| formula | method | remark | relative energy of substitutional O, referenced to the most stable O state there [eV] | energy of O in the interstitial position above its ground-state configuration there [eV] |
|---|---|---|---|---|
| O migration along a Σ3 [1-10](111) symmetric tilt boundary of bcc-Ta | r2SCAN | this method missed its lab check | 0.58 | 0.00 |
| O diffusion in bulk hcp Ti | r2SCAN | this method missed its lab check | 2.37 | 0.00 |